First-principles data

Ni3Ti-type Pt₃Ti, Pb dopant on a Pt site (site 1 of 2), substituted fraction x = 1/24 by MACE-MPA-0 (machine-learned potential) → substitution energy E_sub 2.28 eV
GaAl3As4 (Cm), Ge substituting for Ga (site 1 of 2), 1 in 4 by r2SCAN → substitution energy E_sub 1.71 eV
Ti3Ta2Al2C3 (R3m), Hg substituting for Al (next to 6 Al, 3 Ta and 3 Ti), 1 in 8 by SevenNet-l3i5 (machine-learned potential) → substitution energy E_sub 0.95 eV
PdNa₂O₃ (C2/m), Li dopant on a Na site (site 2 of 3), substituted fraction x = 1/12 by r2SCAN+SOC → substitution energy E_sub -0.83 eV
pyrite-type lead dioxide (Pa3̄), Bi dopant on a Pb site, substituted fraction x = 1/16 by AM05 (remark: doubtful: it includes the strain energy of another functional's geometry) → substitution energy E_sub -1.00 eV
La3CSb (P63/mmc), Pb substituting for Sb, 1 in 6 by r2SCAN → substitution energy E_sub 0.88 eV
Sn3GeO8 (Pmmm), P substituting for O (site 4 of 4), 1 in 16 by r2SCAN (remark: doubtful) → substitution energy E_sub 6.77 eV
HfCo₂Si₂ (I4/mmm), La dopant on a Hf site, substituted fraction x = 1/5 by r2SCAN+rVV10+SOC → substitution energy E_sub 0.98 eV
MgPd14Sb (P4/mmm), Pt substituting for Pd (site 1 of 5), 1 in 28 by BLYP (remark: doubtful: it includes the strain energy of another functional's geometry) → substitution energy E_sub -0.05 eV
SnIn₂Au₄Sb (I4/mmm), Ga dopant on a Sn site, substituted fraction x = 1/4 by r2SCAN (remark: doubtful) → substitution energy E_sub -0.06 eV
copper(III) oxide (Fdd2), Pd dopant on a Cu site, substituted fraction x = 1/12 by r2SCAN+rVV10 → substitution energy E_sub 0.61 eV
lanthanum fluorosulfide (P6̄m2), Cl dopant on a F site, substituted fraction x = 1/18 by HSE06 (remark: doubtful: it includes the strain energy of another functional's geometry) → substitution energy E_sub 4.02 eV
GaPdLa (P6̄m2), In dopant on a Ga site, substituted fraction x = 1/12 by r2SCAN+SOC (remark: doubtful: it includes the strain energy of another functional's geometry) → substitution energy E_sub 0.32 eV
KSrSb (P63/mmc), Ca substituting for K, 1 in 16 by PBEsol (remark: doubtful) → substitution energy E_sub 0.36 eV
AuSiAs (P1), Bi dopant on a Si site (site 2 of 2), substituted fraction x = 1/12 by HSE06 → substitution energy E_sub 1.34 eV
SRO (I4/mcm), Hf dopant on a Ru site, substituted fraction x = 1/8 by r2SCAN (remark: doubtful) → substitution energy E_sub -8.04 eV